Q: What does HSE06 ΔSCF on r2SCAN geometries give for a metal with a share of the trapped electrons at an O vacancy holding one H (charge -1; with two electrons trapped on metals) in amorphous InGaZnO4 generated with a cooling rate of 270 K/ps (remark: not checked against measurements; a learned potential made the glass; without the cell's charged background, about 0.2 eV higher per unit of positive charge; most sites may ionize in a larger cell; most sites include a lasting rearrangement of the glass; most sites are probably less stable than at charge +1)?
A: The mean Zn 2p core-level binding-energy shift over 9 Zn sites (relative to the Zn mean in the defect-free film) is -0.01 eV, the lowest Zn 2p chemical shift from the mean zinc binding energy in the defect-free film (9 sites where the atom is zinc) is -0.41 eV and the ΔBE(Zn 2p) relative to the Zn mean in the defect-free film (max of 9 Zn sites) is 0.56 eV.

Q: What does PW6B95-D3(BJ)//ωB97X-D3(BJ) give for the product complex (PC) for the abstraction PtF6(g) + H(g) → PtF5(g) + HF(g) (multiplicity = 2) (remark: not checked against measurements; strong spin-orbit coupling is left out)?
A: The H_rel (298 K, separated reactants as zero) is -455.6 kJ mol⁻¹.

Task: estimate the r2SCAN+rVV10 result for the band of the antisymmetric C-H stretch of CH3 bonded to Si (6 modes per cell) at the reacting site after the step Si-H* + SiMe3(NMe2) → Si-SiMe3* + HNMe2 on H-terminated Si(111) (one H per surface Si atom) (1.2 nm² surface cell) (remark: the product may have lower forms).
Answer: intensity-weighted ⟨ν̃_harm⟩ 3096 cm^-1, Morse-corrected vibrational frequency 2967 cm^-1 and harmonic frequency of the deuterated isotopologue (D replacing H) 2289 cm^-1

Q: What does r2SCAN+rVV10 give for polar orthorhombic (Pca21) Hf0.5Zr0.5O2 with Ti on 6.25% of the cation sites ((001) film at -2% biaxial strain, one quasi-random Hf15Zr15Ti2O64 cell, lowest unconstrained path found for polarization reversal in 32 formula units)?
A: The transition-state volume per cation is 32.38 Å^3 and the theoretical VBM–CBM gap (at the transition state) is 3.44 eV.